First-principles data

* CuF₃ (space group P6₃22, hexagonal), Cd_Cu, on 1 of 6 sublattice sites: LDA (remark: doubtful: a missing or small moment may come from starting with too little spin, or none) cell spin magnetic moment 0.000 Bohr magnetons, maximum local spin moment 0.000 Bohr magnetons
* TaPt2SSe5 (space group P3m1): r2SCAN+D3(BJ) a-axis length 3.614 Å, lattice constant c 17.07 Å
* ordered AlP₀.₂₅As₀.₂₅Sb₀.₅ (space group Amm2, orthorhombic), Cd_Al (next to 2 As and 2 Sb), on 1 of 24 sublattice sites: optB88-vdW computed widest band gap in the vicinity of the Fermi level 0.526 eV, computed occupied-unoccupied gap 0.000 eV
* Na₂TiTeO₆(112̄0) surface (space group R3̄, rhombohedral), slab thickness = 8.1 Å: N12 (remark: doubtful: it includes the strain energy of another functional's geometry) surface energy γ 1.0 J/m²
* InGaAl3Sb5 (space group R3m), (11-20) surface, 6.6 Å film: HSE06 computed lowest direct bandgap 0.803 eV
* ordered In₀.₈Ga₀.₂As₀.₆Sb₀.₄ (space group Cm, monoclinic), Vac_As⁰ (site 3 of 3), 30-atom cell, chemical potentials of the pure elements: LDA (remark: doubtful: it includes the strain energy of another functional's geometry) energy of formation 2.5 eV
* WAl₁₂ (space group Im3̄, cubic), vanadium substituting for tungsten, on 1 of 4 sublattice sites: HSE06 (remark: doubtful) energy of substitution 0.1 eV
* MoSi (space group P4/nmm, tetragonal): HISS DOS within ~0.4 eV of EF 0.255 states/eV per atom
* NiPdSi (space group P6̄2m, hexagonal): LDA formation energy -0.6 eV/atom
* 1T-VS₂: LDA net spin moment 0.0 μB/atom
* LaCo2Zn5 (space group Immm), (010) surface, 3.6 Å film: HSE12s WF 3.6 eV
* Sr₅Ca₂ (space group C2/c, monoclinic): r2SCAN DOS within ~0.4 eV of EF 1.413 states/eV per atom
* Mg₂Pd₄Sn₃, (001)-oriented film, approximately 9 Å in thickness, {0001}-oriented with respect to the parent hexagonal axes: LDA WF 4.9 eV
* 1T'-TaTe₂ (space group C2/m, monoclinic), La_Ta (site 2 of 2), with 11.1% lanthanum: MS-B86bl (remark: doubtful: the cells may differ in a second way, such as a distortion that only some of them made, so their differences needn't come from the stated change) DOS within ~0.4 eV of EF 0.459 states/eV per atom
* CaO₃ (space group Aea2, orthorhombic): MACE-MPA-0+D3(BJ) (machine-learned potential) atomic volume 12 Å³ per atom
* Ca₂RuIrSn₄ (space group Amm2, orthorhombic), Sr_Ca (next to 3 Ir and 10 Sn), on 1 of 8 sublattice sites: r2SCAN+SOC energy of substitution 0.2 eV